DFT results

Task: estimate the vdW-DF3-opt2 result for ordered Mg0.5Zn1.5La (P4/mmm).
Answer: atomic volume 22.9 Å³/atom

Task: estimate the r²SCAN result for V3Cu2 (Fmmm).
Answer: electronic DOS in a window of about ±0.4 eV centered on the Fermi energy 0.725 states/eV per atom

Task: estimate the r²SCAN result for a neutral phosphorus-site vacancy in InB4N4P (R3m) (40-atom supercell).
Answer: electronic DOS in a window of about ±0.4 eV centered on the Fermi energy 0.104 states/eV per atom

Q: What does r²SCAN give for NbIrIn (P-62m)?
A: The electronic DOS in a window of about ±0.2 eV centered on the Fermi energy is 0.405 states/eV per atom.